First-principles data

At the r²SCAN+rVV10 and r²SCAN level, wurtz-stannite AgCd2GaSe4 shows a largest shear thickness coupling k2 of 2.6 %, a largest clamped film e31f of 0.34 C/m² and a largest harvesting figure of 1.3 GPa.